Calculations on manganese palladium indium antimonide (Mn2Pd4InSb) in P4/mmm with r²SCAN yield a K0 of 135 GPa.